First-principles data

r²SCAN predicts that LiY (space group P63/mmc) has an atomic volume of 26.0 Å³ per atom.
r²SCAN predicts that AuGaSiF$_6$ (space group R3m) has a formation energy of -2.47 eV per atom.
r²SCAN predicts that MoCr$_2$Al$_8$ (space group C2/m) (NSP calculation) has a formation energy of -0.18 eV per atom.
r2SCAN+rVV10 gives a HgI$_2$(10$\bar{1}$2) slab (space group P$\bar{3}$m1) a surface energy γ of 0.20 J m⁻².
r2SCAN+Gutzwiller gives Pd$_8$Pb (space group I4/mmm) a DFT+Gutzwiller mass renormalization of 1.02 and a single-axis root-mean-square local moment of the most magnetic atom in the Gutzwiller approximation of 0.59 μ_B.
r2SCAN+rVV10 gives AlGeSe (space group P2/m) a ρ of 4.01 g cm⁻³, a formation energy ΔE$_{cp}$ relative to the most competing phases of 35 meV atom⁻¹ and a cohesive energy E$_c$ of 4.05 eV per atom.
r²SCAN gives Mg$_7$B (space group I4/mmm) an atomic volume of 20.9 Å³ per atom.
r²SCAN gives YSc$_4$N$_5$ (space group R$\bar{3}$m) a ρ of 4.68 g cm⁻³, a formation energy ΔE$_{cp}$ relative to the most competing phases of 40 meV atom⁻¹ and a cohesive energy E$_c$ of 6.51 eV per atom.